GGA-PBEsol run on amorphous SiO2 slab bearing 4.1 OH per square nanometer of surface, band of the Si-O stretch of O bonded to Hf and Si (the higher in wavenumber of 2 such; one mode per cell) at the reacting site after the step (O)2Hf(NEtMe)2* + H2O → (O)2Hf(NEtMe)(OH)* + HNEtMe (earlier: Hf(NEtMe)4 binds at O-H and loses NEtMe as HNEtMe, then the grafted group loses NEtMe as HNEtMe to another O-H), 1.5 nm² cell (remark: such values missed their lab check in r2SCAN+rVV10; one small patch, and a learned potential made the glass; the product may have lower forms) finished: harmonic wavenumber = 1046 cm-1